r²SCAN gives the Ni self-interstitial atom diffusing along the Σ5 (210) symmetric [001] tilt grain boundary in NiAl with the CsCl structure (remark: not checked against measurements) a defect segregation energy, E_seg, from the NiAl bulk to the boundary (negative for attraction) of -3.01 eV.